First-principles data

O vacancy next to 2 substitutional Al on 2 Hf sites near the amorphous SiO2/monoclinic HfO2(001) interface, z = 0.2 Å into m-HfO2, with z = 0 at interface 1 | DFT-HSE06 (remark: one site in one model; involves a charge at which the stack's own anions bond to each other; its depth differs with its charge; this method missed its lab check) | transition level above valence band of monoclinic HfO2 (+2/+1): 0.80 eV